## ordered KI$_{0.75}$Cl$_{0.25}$ (No. 221)
PBEsol results
enthalpy of formation: -1.68 eV/atom

## aluminum bismuth selenide AlBiSe (No. 11), two-dimensional crystal, thickness 1 layer
HSE06+D3 results
cleavage energy E$_{cl}$: 0.18 J/m²

## BaLaTe2 (P4/mmm), neutral Ba-on-La antisite, 32-atom cell
HISS results
density of states N(E) averaged over approximately E$_F$ ± 0.4 eV: 0.354 states/eV per atom

## titanium tantalum aluminum carbide Ti$_3$TaAl$_2$C$_2$ (No. 156), niobium dopant on a titanium site (Nb$_{\mathrm{Ti}}$) (site 2 of 3), site fraction 1/12
PET-MAD-S 1.6 (machine-learned potential) results
substitution energy E$_{sub}$: 0.23 eV

## intermetallic Mg$_3$Y$_2$Lu$_2$Co$_2$ (No. 10)
PBEsol results
mean atomic volume: 22.4 Å³ per atom

## magnesium cadmium zinc oxide Mg$_3$Cd$_2$Zn$_3$O$_8$ (No. 8), nitrogen dopant on an oxygen site (N$_{\mathrm{O}}$) (site 4 of 8), site fraction 1/16
HSE06 results
theoretical widest band gap in the vicinity of the Fermi level: 1.965 eV
theoretical energy gap between occupied and unoccupied states: 1.965 eV
M$_{tot}$ per cell: 1 μ_B
largest atomic spin magnetic moment: 0.648 μ_B

## La2Pd4As3P (P-4m2), neutral Pd vacancy (site 3 of 3), 40-atom cell
OFR2 results
density of states N(E) averaged over approximately E$_F$ ± 0.4 eV: 0.432 states/eV per atom

## palmierite-type Ba3Nb2O8 (R-3m), S substituting for O (5-fold site), 3.12% S
HSE06 results
theoretical widest band gap in the vicinity of the Fermi level: 5.320 eV
theoretical energy gap between occupied and unoccupied states: 5.320 eV

## intermetallic VIrRh$_4$ (No. 65)
PBEsol results
K$_0$: 300 GPa

## intermetallic Ta$_2$Ru$_3$Pd$_3$ (No. 47), platinum dopant on a palladium site (Pt$_{\mathrm{Pd}}$) (next to 2 Pd, 6 Ru and 4 Ta), site fraction 1/12
PBEsol results
substitution energy E$_{sub}$: -0.66 eV

## VP$_2$O$_7$ (No. 4), niobium dopant on a vanadium site (Nb$_{\mathrm{V}}$), site fraction 1/4
r2SCAN results
a-axis length: 4.851 Å
lattice constant b: 8.016 Å
lattice parameter c: 6.997 Å
mean distance between the dopant and its 6 nearest neighbours: 1.967 Å
per-atom volume change ΔV/V$_0$: 4.039 %

## ordered Ge$_{6.5}$Si$_{0.5}$C (No. 1), lead dopant on a germanium site (Pb$_{\mathrm{Ge}}$) (site 2 of 13), site fraction 1/26
HSE06 results
substitution energy E$_{sub}$: 0.37 eV

## Mg$_2$Ge$_3$O$_8$ (No. 186)
SevenNet-l3i5 (machine-learned potential) results
K$_0$: 146 GPa

## sodium manganese tin selenide Na$_2$MnSnSe$_4$ (No. 82)
r2SCAN+rVV10 results
largest atomic spin magnetic moment: 4.402 μ_B

## hafnium titanium germanide HfTi$_2$Ge$_2$ (No. 127), (101) surface, 12.2 Å thick
r2SCAN results
density of states N(E) averaged over approximately E$_F$ ± 0.2 eV: 0.781 states/eV per atom

## (11$\bar{2}$0)-oriented intermetallic BaMgAu$_2$Al$_2$ surface (No. 164), 9.0 Å thick
PET-MAD-S 1.6 (machine-learned potential) results
surface energy σ: 0.92 J/m²

## wurtzite InAs (No. 186), tantalum dopant on an indium site (Ta$_{\mathrm{In}}$), Ta doping level: 12.5%
r2SCAN results
M$_{tot}$ per cell: 1.969 μ_B
largest atomic spin magnetic moment: 1.079 μ_B

## Te$_2$Se (No. 186)
HISS+SOC results
remark: doubtful
orientationally averaged effective hole mass (harmonic average): 0.259 m_0

## Nb2FeGa3 (P63/mmc)
HSE06 results
magnetic moment per atom: 0.44 μB/atom

## wakefieldite (VYO$_4$), tin dopant on a vanadium site (Sn$_{\mathrm{V}}$), site fraction 1/6
r2SCAN results
remark: doubtful
substitution energy E$_{sub}$: 7.30 eV

## Ba2ZnAsSb (P21/m)
vdW-DF3-opt2 results
remark: doubtful: it includes the strain energy of another functional's geometry
enthalpy of formation: -0.91 eV/atom

## Fe3Pt2Pd, (101) film, about 10 Å thick ({301} on the underlying tetragonal axes)
r2SCAN results
density of states N(E) averaged over approximately E$_F$ ± 0.2 eV: 0.609 states/eV per atom
electron spin polarization in an energy window around E$_F$: -49.76 %
largest atomic spin magnetic moment: 3.347 μ_B

## Fe2Pd12ZnHg (I4/mmm)
PET-OMat-S (machine-learned potential) results
K$_0$: 146 GPa

## (10$\bar{1}$0)-oriented intermetallic CaPt$_2$In surface (No. 194), 3.9 Å thick
HSE06 results
workfunction: 3.45 eV

## NiBa$_2$Te$_4$O$_{10}$Cl$_2$ (No. 2), nitrogen dopant on an oxygen site (N$_{\mathrm{O}}$) (site 5 of 5), site fraction 1/20
PBEsol results
remark: doubtful: the cell isn't fully relaxed
M$_{tot}$ per cell: 3 μ_B
largest atomic spin magnetic moment: 1.456 μ_B

## Ga$_2$AlIn$_3$N$_5$As (No. 8)
BLYP results
density of states N(E) averaged over approximately E$_F$ ± 0.4 eV: 0.079 states/eV per atom

## NaCl-type MgSe, carbon dopant on a selenium site (C$_{\mathrm{Se}}$), site fraction 1/27
r2SCAN results
a-axis length: 5.448 Å
mean distance between the dopant and its 6 nearest neighbours: 2.504 Å
per-atom volume change ΔV/V$_0$: -1.377 %

## gallium iodide Ga$_2$I$_3$ (No. 14)
HSE06 results
theoretical direct gap E$_g$,dir: 2.790 eV

## MnCuPt8Pd6 (Cmmm)
PBEsol results
density of states N(E) averaged over approximately E$_F$ ± 0.4 eV: 1.195 states/eV per atom
electron spin polarization in an energy window around E$_F$: 7.61 %
largest atomic spin magnetic moment: 3.622 μ_B
mixing energy relative to MnPt$_4$Pd$_3$ and CuPt$_4$Pd$_3$ in the I4/mmm structure: 2.076 meV/atom

## intermetallic WFe$_4$Al (No. 216)
PBEsol results
density of states N(E) averaged over approximately E$_F$ ± 0.4 eV: 1.013 states/eV per atom
electron spin polarization in an energy window around E$_F$: -11.48 %
largest atomic spin magnetic moment: 1.534 μ_B

## magnesium zinc oxide Mg$_2$ZnO$_3$ (No. 36), (100) surface, 9.8 Å thick
HSE06 results
average nearest-neighbour interatomic distance: 1.931 Å
film thickness t from the outermost nuclear positions: 8.179 Å
minimum interatomic distance: 1.890 Å

## intermetallic HfNb$_2$Al$_4$ (No. 139)
r2SCAN results
a-axis length: 6.692 Å
lattice parameter c: 5.416 Å
D$_{calc}$: 6.466 g cm⁻³
average nearest-neighbour interatomic distance: 2.677 Å
mean bond length at the Hf site for 4-fold coordination: 2.887 Å